Calculated properties

Calculations on an ordered monolayer of the thiol C12H23F3S (R-SH → RS* + ½ H2, R = 12,12,12-trifluorododecyl) on pristine Co(0001) (3.81 molecules per square nanometre, with 1 in the computational cell) with rev-vdW-DF2 (remark: not checked against measurements; uncertain by about 0.2 μB) yield a Δμ_spin of the ferromagnetic slab (coated − uncoated) of -0.6 μB per molecule.